Formula; Symmetry; System; Functional; Result
trigonal Mo₂ReS₆; P3m1; -3% biaxial strain in the (0001) plane; PBE+D3(BJ); net moment 0.00 μB per atom
trigonal Sr₃MgNb₂O₉ (strontium magnesium niobate); P3̄m1; -; HSE06 hybrid DFT; calculated band gap 4.19 eV
cubic Tl₂LiScF₆; Fm3̄m; at 6 GPa; HSE03; calculated band gap 5.15 eV
orthorhombic SnGeSi₂O₈; Imm2; -; r2SCAN meta-GGA; calculated band gap 3.48 eV